| Compound | Symmetry | Case | Method | Remark | Calculated E_gap [eV] | lab value |
|---|---|---|---|---|---|---|
| MnRu3Sn8 | P422 | - | mBEEF | - | 0.00 | - |
| Ag3SbTe3 | R3c | - | HISS+SOC | - | 1.32 | - |
| Bi4Se3O4 | Amm2 | - | HSE12+SOC | - | 1.04 | - |
| Bi4SeTe5 | R-3m | - | DFT (LDA) | doubtful: the gap is so narrow that the bands may be crossed or inverted | 0.09 | - |
| half-Heusler HfIrSb | - | - | DFT-HSE06 | - | 1.72 | - |
| Hf3Pt2SSe9 | P3m1 | - | DD-r2SCANH | - | 0.86 | - |
| TiAl (titanium monoaluminide) | Pnma | - | DFT-PBEsol | - | 0.00 | TiAl (phase not stated): band gap = 0 eV (metallic, no gap) |
| SrZnB2O5 | C2 | - | DD-PBE0 | - | 7.28 | - |
| GaAlN2 (gallium aluminum nitride) | P-4m2 | +1.6% biaxial strain in the (001) plane | QSGW | doubtful: the differences between the cells may be largely numerical noise or rounding | 4.82 | - |
| Pb4Br4ICl3 | Cm | - | rVV10 | - | 2.46 | - |
| normal spinel magnesium aluminium oxide | - | -0.8% uniaxial strain along [110] | HSE12s | - | 7.60 | - |
| WMoSi2C4 | P3m1 | +2% uniaxial strain along [0001] | optB88-vdW | - | 0.00 | - |